* AuTlCl$_{4}$ (space group No. 12), at the lattice parameters of AuTlBr$_{4}$: HSE calculated smallest direct gap 2.679 eV
* CaSnCl$_{4}$ (space group No. 12), (100) biaxial strain, ε = +1.2%: HSE calculated smallest direct gap 3.940 eV
* AgAuS (space group Ima2): SCAN+rVV10 (remark: doubtful: the cell isn't fully relaxed) calculated smallest direct gap 0.994 eV
* KAuCdS$_{2}$ (space group No. 13), +1% [100] uniaxial strain: vdW-DF calculated smallest direct gap 2.620 eV
* ruthenium(VIII) oxide (space group No. 15), (100) biaxial strain, ε = -2%: vdW-DF calculated smallest direct gap 2.351 eV
* double perovskite Ba2CdWO6 (space group Fm-3m): HSE calculated smallest direct gap 4.764 eV
* ordered W$_{0.75}$Mo$_{0.25}$O$_{3}$ (space group No. 107), at a pressure of 3 GPa: GW (G0W0@HSE06) calculated smallest direct gap 1.458 eV
* Ga$_{4}$CO$_{4}$ (space group No. 36): HSE06@PBE calculated smallest direct gap 4.198 eV
* α-SnS (space group Pnma), +1.6% biaxial strain in the (001) plane: HSE calculated smallest direct gap 1.857 eV [observed: unstrained SnS (orthorhombic, Pnma): smallest direct gap = 1.3 eV]
* RaNiCl$_{6}$ (space group No. 166), at the lattice parameters of RaPdCl$_{6}$: GGA-PBEsol (remark: doubtful: the gap is so narrow that the bands may be crossed or inverted) calculated smallest direct gap 0.066 eV
* C$_{6}$H$_{14}$F$_{2}$N$_{2}$O$_{10}$Sn$_{2}$ (space group No. 2): sX-LDA calculated smallest direct gap 3.772 eV
* Cs3H2F (space group Immm): LDA calculated smallest direct gap 2.507 eV
* W$_{2}$MoSe$_{4}$Te$_{2}$ (space group No. 156), (0001) biaxial strain, ε = +1.5%: HSE06+D3 calculated smallest direct gap 1.172 eV, energy relative to the unstrained cell 6.398 meV/atom, mean in-plane stress, positive in tension 3.066 GPa
* hexagonal WSi2 (space group P6222): HSE calculated smallest direct gap 1.127 eV
* Cs$_{2}$PtSb$_{2}$ (space group No. 63): LC-ωPBE calculated smallest direct gap 5.487 eV
* spinel cadmium aluminate, at a pressure of 4 GPa: MN12-SX calculated smallest direct gap 4.701 eV, hole mass (harmonic mean over directions) 0.812 m_e
* PbTiAs$_{2}$O$_{8}$ (space group No. 12), (010) biaxial strain, ε = +4.5%: MGGAC calculated smallest direct gap 3.286 eV
* NiPt$_{3}$O$_{8}$ (space group No. 164), (0001) biaxial strain, ε = +0.75%: HSE calculated smallest direct gap 2.103 eV
* SrGeSb2O8 (space group C2/m): DD-r2SCANH calculated smallest direct gap 4.712 eV
* magnesium selenide (space group No. 166): LDA calculated smallest direct gap 2.304 eV [observed: MgSe (zinc blende, F-43m): band gap = 4.05 eV (300 K)]
* CdBH$_{5}$ (space group No. 15): GLLB-SC calculated smallest direct gap 4.026 eV
* Al4P2AsSb (space group P3m1): GGA-PBEsol calculated smallest direct gap 0.366 eV
* BaIn$_{2}$SnO$_{6}$ (space group No. 148), at the lattice parameters of SrIn$_{2}$SnO$_{6}$: DSH calculated smallest direct gap 5.672 eV
* Li$_{2}$CsICl$_{2}$ (space group No. 121): GGA-PBEsol calculated smallest direct gap 4.531 eV